DFT results

fluorinated wurtzite ZnO(0001), with 5.6 bridging F per nm², etch step *ZnF2 + *O + HF(g) + H2O(g) → *ZnF2-F + *O-H + H2O(g), where F is shared with Zn and Zn (HF splitting its H-F bond over ZnF2 and O, with H2O as the proton's relay), in-plane supercell area: 1.08 nm2 by ωB97M-V//r2SCAN+rVV10 (remark: not checked against measurements; a higher saddle may lie on the way; other bonds change too; the barrier may be largely the molecule's release from another site; the polar slab has an unscreened field; the product isn't quite the equation's) -> energy barrier of the back reaction from the adsorbed products 1.21 eV